## La2PbO5 (Pbam, orthorhombic)
HSE06 results
density: 8.356 g/cm3
nearest-neighbor distance averaged over all atoms: 2.272 angstrom
lattice parameter along the a axis: 6.579 angstrom
cell parameter along the b axis: 9.881 angstrom
cell length c: 3.454 angstrom
mean nearest-neighbour (NN) distance of lead for a coordination number of 6: 2.201 angstrom

## Yb5Ag3 (Fmmm, orthorhombic), N_i× defect, 32-atom supercell
PBEsol results
maximum host-atom displacement: 0.140 angstrom

## La3IrIn3Sn2 (P31m, trigonal), Ir_In× defect, 27-atom supercell
r²SCAN results
average nearest-neighbor outward relaxation at the defect site: -0.065 angstrom
maximum host-atom displacement: 0.264 angstrom

## Ga7AlAs2Sb6 (Pm, monoclinic), V_Sb× defect (site 2 of 6), 32-atom supercell
r²SCAN results
average nearest-neighbor outward relaxation at the defect site: -0.312 angstrom
maximum host-atom displacement: 0.990 angstrom

## alpha-PbO2-type GeO2 (Pbcn, orthorhombic), Na_Ge defect, 1/16 substitution
r²SCAN results
substitutional energy: 7.3 eV

## Ga5Al3As6Sb2 (Pm, monoclinic), Al_Sb× defect (next to 1 Al and 3 Ga), 32-atom supercell
HSE06 results
calculated max. energy gap near EF: 0.514 eV
calculated HOMO-LUMO gap: 0.000 eV

## FeCu2Al2In2 (F222)
PBEsol results
volume: 16 Å^3/atom

## Ba2MnCrP4O14 (P1, triclinic)
HSE06 results
net magnetization: 0.4 μ_B/atom

## Ti2Rh (I4/mmm, tetragonal), Lu_Ti defect, 1/18 substitution
rev-vdW-DF2 results
remark: doubtful: it includes the strain energy of another functional's geometry
substitutional energy: 0.9 eV

## (100) CoAg3Cu2 surface (C2/m, monoclinic), d_slab = 12.3 Å
HSE06 results
remark: doubtful: it includes the strain energy of another functional's geometry
specific surface energy: 1.1 J m-2

## Nb6PtAg (Pm-3, cubic)
r²SCAN results
near-Fermi-level density of states (DOS, window half-width ≈ 0.4 eV): 1.016 states/eV per atom

## Zr2RhPt3Si4 (P-4m2, tetragonal)
MS-B86bl results
near-Fermi-level density of states (DOS, window half-width ≈ 0.4 eV): 0.243 states/eV per atom

## WIrNi4 (F-43m, cubic)
r²SCAN results
near-Fermi-level density of states (DOS, window half-width ≈ 0.4 eV): 1.002 states/eV per atom

## Hf2ZrSe6 (C2/m, monoclinic)
r²SCAN+D3(BJ) results
mean interlayer spacing ⟨d⟩: 6.189 angstrom

## NbRu4CuAl4 (Amm2), (010) surface, 6.3 Å film
BEEF-vdW results
near-Fermi-level density of states (DOS, window half-width ≈ 0.2 eV): 0.529 states/eV per atom

## Zr2Ti6Si7Ge (Cm, monoclinic), V_Ti× defect (site 4 of 5), 32-atom supercell
LDA results
near-Fermi-level density of states (DOS, window half-width ≈ 0.4 eV): 0.468 states/eV per atom